Compound  Space group  Case  Method  Specific surface energy [J m-2]
cubic TiTa3N4 (1 0 0) surface  Pm-3m  -  r2SCAN  1.25
MnCo2As  Fm-3m  (111) surface  r2SCAN  1.80